- surface reaction Ir(acac)(CO)2(ads) → Ir(CO)2(ads) + acac(ads) on Ir(111), acac: acetylacetonate: rev-vdW-DF2 (remark: a much lower path may exist; DFT didn't follow the whole path) stretched Ir-O bond length in the TS geometry (bond breaking) 2.51 Å, ν‡ (magnitude of the imaginary frequency, fixed slab) 40 cm-1, Q_ads^TS (Bader, net) -0.37 e, ZPE correction to E_a,fwd -0.06 eV